{"compound": "Fe3In", "space_group": "Pm-3n", "method": "DFT-PBEsol", "net moment [μB per atom]": 1.75}
{"compound": "monoclinic RuY₂LiO₆", "space_group": "C2/m", "system": "pressure: 10 GPa", "method": "DFT-PBEsol", "net moment [μB per atom]": 0.30}
{"compound": "rhombohedral VZrHfS₆", "space_group": "R3", "method": "vdW-DF", "net moment [μB per atom]": 0.11}
{"compound": "trigonal ErBaP₂O₈", "space_group": "P3̄m1", "method": "DFT-HSE06", "net moment [μB per atom]": 0.33}
{"compound": "trigonal W₂VSe₄Te₂", "space_group": "P3m1", "system": "cell parameters taken from TaW₂Se₄Te₂", "method": "r2SCAN+rVV10", "net moment [μB per atom]": 0.11}
{"compound": "rhombohedral Cr₂Ti₃C₂N₃", "space_group": "R3m", "method": "DFT-PBEsol", "net moment [μB per atom]": 0.38}
{"compound": "trigonal MnScCsI₆", "space_group": "P312", "method": "DD-r2SCANH", "net moment [μB per atom]": 0.56}
{"compound": "Rh2MnIn", "space_group": "P4/mmm", "system": "spins parallel", "method": "DFT-HSE06", "net moment [μB per atom]": 1.21}
{"compound": "chromium(III) oxychloride", "system": "two-dimensional structure, uniaxial strain of -0.5% in the sheet plane, transverse to the shortest primitive vector", "method": "DFT-HSE06", "net moment [μB per atom]": 1.00}
{"compound": "tetragonal Al₈Cu₄Np", "space_group": "I4/mmm", "system": "under biaxial strain of +1.5% in the (001) plane", "method": "DFT-PBEsol", "remark": "doubtful", "net moment [μB per atom]": 0.33}
{"compound": "Fe3Si", "space_group": "Fm-3m", "system": "-2.4% uniaxial strain along [001]", "method": "LDA (VWN)", "net moment [μB per atom]": 1.07, "experiment": "unstrained Fe3Si (D0_3 (AlFe3 type), Fm-3m): saturation moment per atom = 1.21 μB (6.5 K)"}
{"compound": "monoclinic TaMnSe₃", "space_group": "P2₁/m", "system": "pressure: 4 GPa", "method": "DFT-HSE06", "net moment [μB per atom]": 0.00}
{"compound": "tetragonal Ga₄Pt₅Mn", "space_group": "P4/mmm", "method": "DFT-HSE06", "net moment [μB per atom]": 0.46}
{"compound": "cubic Ni₇Rh", "space_group": "Fm3̄m", "method": "DFT (LDA)", "net moment [μB per atom]": 0.59}
{"compound": "orthorhombic VTaO₄", "space_group": "Pmc2₁", "method": "DFT-PBEsol", "net moment [μB per atom]": 0.33}
{"compound": "tetragonal NiPd₂Mn₂Co₃", "space_group": "P4̄m2", "method": "v2-sregTM", "net moment [μB per atom]": 1.77}